Calculated properties

DFT-r2SCAN run on ordered Zr0.2Ti0.8 [I4/m] finished: ε_1 at 633 nm = -3.2, imaginary part of the dielectric constant at a wavelength of 633 nm = 19